Calculated properties

| Formula | Theory | Remark | Log10 of the compensating charge per cm³ |
|---|---|---|---|
| aluminum-doped GeO2 with a dopant concentration of 10^15 cm⁻³, annealed at 1000 °C after growth at 1050 °C, an anion share of 1 and a hydrogen partial pressure of 10^0 bar | Our DFT code (r2SCAN) | hydrogen from H2 or its compound with the anion, whichever gives it the lower chemical potential; an upper limit | 12 |
| N-doped Cu2O (10^18 cm⁻³) grown at 450 °C with an anion share of 0.4 | Our DFT code (r2SCAN) | an upper limit | 12 |
| ZnTe, doped with 10^18 cm⁻³ P, grown at 900 °C with anion share 0.4 | Our DFT code (r2SCAN) | an upper limit | 12 |
| niobium-doped WS2 with a dopant concentration of 10^20.65 cm⁻³, annealed at 600 °C after growth at 600 °C, an anion share of 0.6 and a hydrogen partial pressure of 10^−3.5 bar | Our DFT code (r2SCAN) | hydrogen from H2 or its compound with the anion, whichever gives it the lower chemical potential; an upper limit | 12 |
| Ge:Ga ([Ga] = 10^19.75 cm⁻³) grown at 700 °C | VASP (PBEsol with hybrid band edges) | an upper limit | 12 |
| Al-doped 4H-SiC (10^17.7 cm⁻³) grown at 1400 °C with an anion share of 0.5 | Our DFT code (r2SCAN) | an upper limit | 12 |
| Na-doped SnS (10^18.63 cm⁻³) grown at 300 °C with an anion share of 1 | Our DFT code (r2SCAN) | an upper limit | 12 |
| Ta-doped WSe2 (10^20.54 cm⁻³) grown at 1100 °C with an anion share of 0.6 | VASP (PBEsol with hybrid band edges) | an upper limit | 12 |
| 10^19.5 cm⁻³ Ga-doped Si–14 at.% Ge grown at a temperature of 800 °C | HSE (25% exact exchange in Si, 33% in Ge) defect energies with mass action | an upper limit | 12 |
| diamond (C), doped with 10^18.45 cm⁻³ Be, grown at 1700 °C | VASP (PBEsol) | an upper limit | 12 |
| Be-doped BAs (10^18.87 cm⁻³) grown at 900 °C with an anion share of 0.33 | VASP (PBEsol with hybrid band edges) | an upper limit | 12 |
| Zn-doped GaAs (10^17 cm⁻³) grown at 650 °C with an anion share of 0.3 | VASP (PBEsol with hybrid band edges) | an upper limit | 12 |